Calculated properties

zinc blende ZnS in F-43m, neutral zinc monovacancy (V_Zn), 32-atom cell
functional: LDA
remark: doubtful: the moment doesn't fit the electron count, so bands are partly filled on this k-mesh
total spin moment per cell: 0.598 Bohr magnetons
largest local magnetic moment (spin contribution): 0.053 Bohr magnetons

MgZn2O3 in P3m1, Fe substituting for Zn (site 4 of 4), 25% Fe
functional: PBE+U
remark: doubtful: the moment doesn't fit the electron count, so bands are partly filled on this k-mesh
total spin moment per cell: 4.185 Bohr magnetons
largest local magnetic moment (spin contribution): 3.520 Bohr magnetons

GaAl₃O₆ in Cm, neutral aluminum monovacancy (V_Al) (site 2 of 3), 30-atom cell
functional: LDA
total spin moment per cell: 3 Bohr magnetons
largest local magnetic moment (spin contribution): 0.502 Bohr magnetons

InGa₅As₆ in Cm, substitutional iron on the gallium site (Fe_Ga) (site 4 of 5), 20% Fe
functional: PBEsol
remark: doubtful: the moment doesn't fit the electron count, so bands are partly filled on this k-mesh
total spin moment per cell: 3.624 Bohr magnetons
largest local magnetic moment (spin contribution): 3.023 Bohr magnetons

MgCdSSe in P3m1, neutral cadmium monovacancy (V_Cd), 36-atom cell
functional: r2SCAN+rVV10
remark: doubtful: the moment doesn't fit the electron count, so bands are partly filled on this k-mesh
total spin moment per cell: 0.999 Bohr magnetons
largest local magnetic moment (spin contribution): 0.151 Bohr magnetons

Li8S3O in Pm-3m, As substituting for O, 1 in 4
functional: PBEsol
total spin moment per cell: 1 Bohr magnetons
largest local magnetic moment (spin contribution): 0.238 Bohr magnetons

MnS in R-3m, Br substituting for S, 1 in 14
functional: PBEsol
remark: doubtful
total spin moment per cell: 0.002 Bohr magnetons
largest local magnetic moment (spin contribution): 4.453 Bohr magnetons

HfTiGe2Te8 in Cm, neutral Ge vacancy (next to 3 Te and 1 Ti), 36-atom cell
functional: r2SCAN+rVV10
remark: doubtful: the moment doesn't fit the electron count, so bands are partly filled on this k-mesh
total spin moment per cell: 1.348 Bohr magnetons
largest local magnetic moment (spin contribution): 0.281 Bohr magnetons

Mg₂SiO₄ in P-3m1, substitutional sodium on the magnesium site (Na_Mg) (site 1 of 2), 12.5% Na
functional: r2SCAN
total spin moment per cell: 1 Bohr magnetons
largest local magnetic moment (spin contribution): 0.133 Bohr magnetons

GaAlNP in P3m1, neutral P interstitial, under +0.8% of biaxial strain in the (0001) plane, 32-atom cell
functional: vdW-DF
remark: doubtful: the moment doesn't fit the electron count, so bands are partly filled on this k-mesh
total spin moment per cell: 0.847 Bohr magnetons
largest local magnetic moment (spin contribution): 0.392 Bohr magnetons

CdZn₃Se₃Te in Cm, substitutional antimony on the zinc site (Sb_Zn) (site 1 of 3), 8.33% Sb
functional: PBE
remark: doubtful
total spin moment per cell: 0.407 Bohr magnetons
largest local magnetic moment (spin contribution): 0.103 Bohr magnetons

ScAlN₂ in P3m1, substitutional silicon on the nitrogen site (Si_N) (next to 3 Al and 1 Sc), 1 in 18
functional: PBE
total spin moment per cell: 1 Bohr magnetons
largest local magnetic moment (spin contribution): 0.500 Bohr magnetons

MgSiO₃ in R3c, neutral silicon monovacancy (V_Si), 40-atom cell
functional: PBE
total spin moment per cell: 4 Bohr magnetons
largest local magnetic moment (spin contribution): 0.328 Bohr magnetons

RbLuO₂ in R-3m, neutral interstitial hydrogen atom (Hᵢ), 28-atom cell
functional: PBE
total spin moment per cell: 0.926 Bohr magnetons
largest local magnetic moment (spin contribution): 0.056 Bohr magnetons

wurtzite AlAs in P63mc, neutral As interstitial, 48-atom cell
functional: PBE
total spin moment per cell: 1 Bohr magnetons
largest local magnetic moment (spin contribution): 0.113 Bohr magnetons

MoSe₂, substitutional iron on the molybdenum site (Fe_Mo) in a sheet, 25% Fe
functional: PBE
total spin moment per cell: 2 Bohr magnetons
largest local magnetic moment (spin contribution): 2.018 Bohr magnetons

MnAl₂O₄ spinel, neutral manganese monovacancy (V_Mn), 28-atom cell
functional: LDA+U
total spin moment per cell: 4.941 Bohr magnetons
largest local magnetic moment (spin contribution): 4.329 Bohr magnetons

Ga3AsSb2 in Cm, neutral Ga vacancy (next to 1 As and 3 Sb), 30-atom cell
functional: WC
remark: doubtful
total spin moment per cell: 0.494 Bohr magnetons
largest local magnetic moment (spin contribution): 0.062 Bohr magnetons

wurtzite ZnSe, substitutional iron on the zinc site (Fe_Zn), under +2% of biaxial strain in the (0001) plane, 25% Fe
functional: PBE
total spin moment per cell: 4 Bohr magnetons
largest local magnetic moment (spin contribution): 3.383 Bohr magnetons

Li4SrSe2I2 in P4/mmm, Te substituting for I (4-fold site), 1 in 8
functional: RPBE+D3
total spin moment per cell: 0.997 Bohr magnetons
largest local magnetic moment (spin contribution): 0.329 Bohr magnetons

Al2PSb in P-4m2, Sn substituting for Sb, 1 in 8
functional: PBE+D3(BJ)
remark: doubtful
total spin moment per cell: 0.218 Bohr magnetons
largest local magnetic moment (spin contribution): 0.066 Bohr magnetons

W3MoS8 in P-6m2, As substituting for S (site 1 of 4), 1 in 24
functional: PBE
remark: doubtful
total spin moment per cell: 0.000 Bohr magnetons
largest local magnetic moment (spin contribution): 0.000 Bohr magnetons

calcite CaCO₃ in R-3c, neutral interstitial lithium atom (Liᵢ), 40-atom cell
functional: PBEsol
total spin moment per cell: 1 Bohr magnetons
largest local magnetic moment (spin contribution): 0.190 Bohr magnetons

C in Fmmm, neutral interstitial hydrogen atom (Hᵢ), 24-atom cell
functional: LDA
remark: doubtful
total spin moment per cell: 0.293 Bohr magnetons
largest local magnetic moment (spin contribution): 0.017 Bohr magnetons

GaBP₂ in R3m, substitutional sulfur on the phosphorus site (S_P) (next to 3 B and 1 Ga), under +1.6% of biaxial strain in the (0001) plane ({111} on the underlying cubic axes), 1 in 14
functional: LDA
remark: doubtful: the moment doesn't fit the electron count, so bands are partly filled on this k-mesh
total spin moment per cell: 0.777 Bohr magnetons
largest local magnetic moment (spin contribution): 0.072 Bohr magnetons

aktashite (Cu₆Hg₃As₄S₁₂), substitutional phosphorus on the sulfur site (P_S) (site 4 of 4), 1 in 12
functional: r2SCAN
remark: doubtful: the moment doesn't fit the electron count, so bands are partly filled on this k-mesh
total spin moment per cell: 0.614 Bohr magnetons
largest local magnetic moment (spin contribution): 0.083 Bohr magnetons

O1-NiO₂, neutral interstitial fluorine atom (Fᵢ), 27-atom cell
functional: r2SCAN+rVV10
total spin moment per cell: 1 Bohr magnetons
largest local magnetic moment (spin contribution): 0.269 Bohr magnetons

Cd₂Hg₂Cl₃I₅ in Pmm2, substitutional gold on the mercury site (Au_Hg) (next to 4 I), 1 in 4
functional: PBE+D3(BJ)
remark: doubtful
total spin moment per cell: 0.104 Bohr magnetons
largest local magnetic moment (spin contribution): 0.021 Bohr magnetons

ZrSnS₃Se in P3m1, substitutional indium on the tin site (In_Sn), 1 in 4
functional: PBE+D3(BJ)
remark: doubtful
total spin moment per cell: 0.308 Bohr magnetons
largest local magnetic moment (spin contribution): 0.031 Bohr magnetons

HfSiC₂ in P3m1, substitutional gallium on the silicon site (Ga_Si) (site 2 of 2), 1 in 8
functional: PBE
remark: doubtful: the moment doesn't fit the electron count, so bands are partly filled on this k-mesh
total spin moment per cell: 0.793 Bohr magnetons
largest local magnetic moment (spin contribution): 0.090 Bohr magnetons

K₂Sb₂ZrS₆ in P-3, neutral sulfur-on-antimony antisite defect (S_Sb), 33-atom cell
functional: PBEsol
total spin moment per cell: 1 Bohr magnetons
largest local magnetic moment (spin contribution): 0.172 Bohr magnetons

MgCd₂Zn₃O₆ in R3, substitutional copper on the cadmium site (Cu_Cd) (site 2 of 2), 1 in 4
functional: PBEsol
total spin moment per cell: 1.013 Bohr magnetons
largest local magnetic moment (spin contribution): 0.575 Bohr magnetons